First-principles data

formula & space group & functional & enthalpy of formation [eV per atom] \\
\hline
Ti3N & P63/mmc & r²SCAN & -1.0 \\
thallium tetrachlorozincate (Tl$_2$ZnCl$_4$) & Pnma & r2SCAN+rVV10 & -1.3 \\
CaTi$_4$Sn$_3$O$_{12}$ & I4mm & r²SCAN & -2.7 \\
Ni$_3$RhPt$_2$ & P4/mmm & r²SCAN & -0.1 \\